Calculated properties

With RPBE on r2SCAN geometries, we obtain for Ir_Pt at the (111) CTB in Pt [Fm-3m, #225] (remark: not checked against measurements) a segregation energy (on the site nearest the fault plane, negative if bound) of 0.007 eV and a segregation energy (on the lowest site near the fault, negative if bound) of -0.014 eV.
Calculations on Cu substituting for one Mo atom in the first layer of the Mo(111) surface with rev-vdW-DF2 (remark: this method missed its lab check on pure metals; reference state: run without spin, though it may be magnetic) yield a segregation energy (from the like site 5.2 Å deep, negative if this site is favored) of -1.62 eV.
Calculations on scandium on a ruthenium site at an I2-type (0001) stacking fault in Ru [P6<sub>3</sub>/mmc, #194] with RPBE on r2SCAN geometries (remark: not checked against measurements) yield a segregation energy (on the site nearest the fault plane, negative if bound) of -0.555 eV.
Calculations on As substituting for N at an IDB*-type inversion domain boundary on (10-10) in InN [P6<sub>3</sub>mc, #186] (charge state 0) with PBEsol on r2SCAN geometries (remark: not checked against measurements) yield a segregation energy (on the site nearest the fault plane, negative if bound) of 0.093 eV and a segregation energy (on the lowest site near the fault, negative if bound) of -0.011 eV.
Calculations on Li interstitial at the (111) CTB in Ge [Fd-3m, #227] (charge state +1) with HSE06 on r2SCAN geometries (VASP) (remark: not checked against measurements; the reference site may not be converged) yield a segregation energy (on the lowest site in the fault, negative if bound) of -0.085 eV.
With HSE06 on r2SCAN geometries, we obtain for Be on Ga's site at the I2 stacking fault on (0001) in GaN [P63mc] (charge -1) (remark: not checked against measurements) a segregation energy (on the site nearest the fault plane, negative if bound, from the side of the polar fault on which the guest's energy is lower) of 0.097 eV and a segregation energy (on the lowest site near the fault, negative if bound, from the side of the polar fault on which the guest's energy is lower) of 0.007 eV.
Calculations on the Sn_Si defect 0.6 Å beneath the Ni-terminated (100) surface of δ-Ni<sub>2</sub>Si (lattice parameters b < a < c, Sn moves off the lattice site on relaxation) with r2SCAN+rVV10 on rescaled rev-vdW-DF2 geometries (remark: the same calculation in rev-vdW-DF2 missed its lab check on pure metals) yield a segregation energy (from the like site 3.5 Å deep, negative if this site is favored) of -1.43 eV.
Calculations on Si in place of one Co atom 0.1 Å below the Co/Si-terminated CoSi(100) surface with RPBE on rescaled rev-vdW-DF2 geometries (remark: the same calculation in rev-vdW-DF2 missed its lab check on pure metals; run without spin, though it may be magnetic) yield a segregation energy (from the like site 4.3 Å deep, negative if this site is favored) of -1.90 eV.
With HSE06 on r2SCAN geometries (VASP), we obtain for He_i at a (110) anti-phase boundary (APB) in GaP [F-43m, #216] (after a lateral shift from the ideal structure, charge state 0) (remark: not checked against measurements) a segregation energy (on the lowest site in the fault, negative if bound) of 0.029 eV and a segregation energy (on the lowest site near the fault, negative if bound) of -0.010 eV.
With r2SCAN (VASP), we obtain for Al on Si's site at the coherent twin boundary on (111) in Si [Fd-3m] (charge -1) (remark: not checked against measurements) a segregation energy (on the site nearest the fault plane, negative if bound) of -0.025 eV.
With r2SCAN meta-GGA, we obtain for Na on Zn's site at the I1 stacking fault on (0001) in ZnO [P63mc] (charge -1) (remark: not checked against measurements) a segregation energy (on the site nearest the fault plane, negative if bound, from the side of the polar fault on which the guest's energy is lower) of 0.045 eV and a segregation energy (on the lowest site near the fault, negative if bound, from the side of the polar fault on which the guest's energy is lower) of 0.000 eV.
With r2SCAN meta-GGA, we obtain for Rh-site Ta at the (111) ISF in Rh [Fm-3m, #225] (remark: not checked against measurements) a segregation energy (on the site nearest the fault plane, negative if bound) of -0.177 eV.
Calculations on B on Si's site at the quadruple Shockley stacking fault (4,4) on (0001) in SiC [P63mc] (4H polytype, Zhdanov numbers counted towards the Si face, charge -1) with r2SCAN (VASP) (remark: not checked against measurements; uncertain by about 0.01 eV from the potential step across the fault) yield a segregation energy (on the site nearest the fault plane, negative if bound, from the bulk's hexagonal site, from the side of the polar fault on which the guest's energy is lower) of 0.130 eV and a segregation energy (on the lowest site near the fault, negative if bound, from the bulk's hexagonal site, from the side of the polar fault on which the guest's energy is lower) of 0.106 eV.
With HSE06 on r2SCAN geometries (VASP), we obtain for As_Ga at the (111) CTB in GaAs [F-43m, #216] (rotation-type twin, total supercell charge 0) (remark: not checked against measurements) a segregation energy (on the site nearest the fault plane, negative if bound) of -0.054 eV and a segregation energy (on the lowest site near the fault, negative if bound) of -0.115 eV.
Calculations on O substituting for one Si atom at a depth of 1.5 Å in Si-terminated CoSi<sub>2</sub>(111) with RPBE on rescaled rev-vdW-DF2 geometries (remark: the same calculation in rev-vdW-DF2 missed its lab check on pure metals; the thin clean slab is slightly more stable with its upper planes slid; metastable, as the impurity lies over 1 eV lower away from the site; reference state: in this small cell a structure with slid planes lies lower) yield a segregation energy (from the like site 6.1 Å deep, negative if this site is favored) of 0.94 eV.
With r2SCAN meta-GGA, we obtain for O replacing N at the I<sub>1</sub> fault, (0001) plane, in AlN [P6<sub>3</sub>mc, #186] (charge state +1) (remark: not checked against measurements) a segregation energy (on the site nearest the fault plane, negative if bound, from the side of the polar fault on which the guest's energy is lower) of 0.210 eV and a segregation energy (on the lowest site near the fault, negative if bound, from the side of the polar fault on which the guest's energy is lower) of 0.004 eV.
Calculations on substitutional In at the Ni site 0.3 Å below the Ni/Si-terminated NiSi(111) surface (lattice parameters b < a < c, In moves off the lattice site on relaxation) with RPBE on rescaled rev-vdW-DF2 geometries (remark: the same calculation in rev-vdW-DF2 missed its lab check on pure metals; metastable, as the impurity lies lower away from the site; reference state: metastable, as a structure with a displaced host atom lies over 1 eV lower) yield a segregation energy (from the like site 4.0 Å deep, negative if this site is favored) of -2.63 eV.
With RPBE on rescaled rev-vdW-DF2 geometries, we obtain for C in place of one Ti atom 2.2 Å below the TiN(100) surface (C relaxes off the site) (remark: the same calculation in rev-vdW-DF2 missed its lab check on pure metals; metastable, as a structure with a displaced host atom lies over 1 eV lower; reference state: run without spin, though it may be magnetic) a segregation energy (from the like site 4.2 Å deep, negative if this site is favored) of -0.05 eV.
Calculations on Te_Sb at the (111) CTB in GaSb [F-43m, #216] (rotation-type twin, total supercell charge +1) with r2SCAN meta-GGA (remark: not checked against measurements) yield a segregation energy (on the site nearest the fault plane, negative if bound, from the side of the polar fault on which the guest's energy is lower) of -0.022 eV.
Calculations on Sn on Al's site at the intrinsic stacking fault on (111) in AlSb [F-43m] (charge +1) with r2SCAN (VASP) (remark: not checked against measurements; uncertain by about 0.005 eV from the potential step across the fault) yield a segregation energy (on the site nearest the fault plane, negative if bound, from the side of the polar fault on which the guest's energy is lower) of -0.011 eV and a segregation energy (on the lowest site near the fault, negative if bound, from the side of the polar fault on which the guest's energy is lower) of -0.012 eV.
With PBEsol on r2SCAN geometries, we obtain for Be on Cd's site at the intrinsic stacking fault on (111) in CdTe [F-43m] (charge 0) (remark: not checked against measurements) a segregation energy (on the site nearest the fault plane, negative if bound) of 0.018 eV and a segregation energy (on the lowest site near the fault, negative if bound) of 0.000 eV.
With PBEsol on r2SCAN geometries, we obtain for Rh on Ag's site at the coherent twin boundary on (111) in Ag [Fm-3m] (remark: not checked against measurements) a segregation energy (on the site nearest the fault plane, negative if bound) of 0.040 eV and a segregation energy (on the lowest site near the fault, negative if bound) of 0.021 eV.
With RPBE on rescaled rev-vdW-DF2 geometries, we obtain for Pt in place of one Al atom 2.4 Å below the Al(111) surface (remark: the same calculation in rev-vdW-DF2 missed its lab check on pure metals; reference state: run without spin, though it may be magnetic) a segregation energy (from the like site 4.7 Å deep, negative if this site is favored) of 0.05 eV.
Calculations on interstitial F at the coherent twin boundary on (111) in Ir [Fm-3m] with r2SCAN meta-GGA (remark: not checked against measurements) yield a segregation energy (on the lowest site in the fault, negative if bound) of -0.080 eV.
Calculations on P-site N at the (111) ISF in InP [F-43m, #216] (charge state 0) with r2SCAN (VASP) (remark: not checked against measurements) yield a segregation energy (on the site nearest the fault plane, negative if bound) of 0.001 eV, a segregation energy (on the lowest site near the fault, negative if bound) of -0.006 eV and a change in the fault energy per 1% of sites (of the P sites, estimated for a dilute random solution) of -0.5 mJ/m².
With PBEsol on r2SCAN geometries, we obtain for Ag_Zn at the (111) CTB in ZnSe [F-43m, #216] (rotation-type twin, total supercell charge -1) (remark: not checked against measurements) a segregation energy (on the site nearest the fault plane, negative if bound, from the side of the polar fault on which the guest's energy is lower) of -0.007 eV.
With RPBE on r2SCAN geometries, we obtain for V on Al's site at the antiphase boundary on (110) in IrAl [Pm-3m] (with a shift of 1/2[1-11], after sliding sideways from the ideal structure) (remark: not checked against measurements; the guest's magnetic state differs between sites) a segregation energy (on the site nearest the fault plane, negative if bound) of -0.492 eV.
Calculations on Pt in place of one Ni atom 1.4 Å below the Al-terminated NiAl(100) surface with BEEF-vdW on rescaled rev-vdW-DF2 geometries (remark: the same calculation in rev-vdW-DF2 missed its lab check on pure metals) yield a segregation energy (from the like site 4.3 Å deep, negative if this site is favored) of -0.14 eV.
With PBEsol on r2SCAN geometries, we obtain for Li_W at the (112) CTB in W [Im-3m, #229] (remark: not checked against measurements; the reference site may not be converged) a segregation energy (on the site nearest the fault plane, negative if bound) of 0.245 eV and a segregation energy (on the lowest site near the fault, negative if bound) of -0.176 eV.
Calculations on the CoAl(110) slab with one Ta atom substituted at the Co site 2.1 Å below its Al/Co-terminated surface with r2SCAN+rVV10 on rescaled rev-vdW-DF2 geometries (remark: the same calculation in rev-vdW-DF2 missed its lab check on pure metals; the slab may have a lower magnetic state; reference state: run without spin, though it may be magnetic) yield a segregation energy (from the like site 4.1 Å deep, negative if this site is favored) of -1.73 eV.
With BEEF-vdW on rescaled rev-vdW-DF2 geometries, we obtain for the Sn_Rh substitutional defect 0.8 Å beneath the Si-terminated MnP-type RhSi(011) surface (lattice parameters b < a < c, Sn moves off the lattice site on relaxation) (remark: the same calculation in rev-vdW-DF2 missed its lab check on pure metals; reference state: a whole plane shifted sideways, so it may depend on the slab's size) a segregation energy (from the like site 3.3 Å deep, negative if this site is favored) of -1.59 eV.
Calculations on substitutional Ga on the Ru sublattice at an anti-phase boundary on (110) in RuAl [Pm-3m, #221] (1/2[1-11] shift, after a sideways translation away from the ideal geometry) with r2SCAN meta-GGA (remark: not checked against measurements; the reference site may not be converged) yield a segregation energy (on the site nearest the fault plane, negative if bound) of 0.153 eV and a segregation energy (on the lowest site near the fault, negative if bound) of -0.005 eV.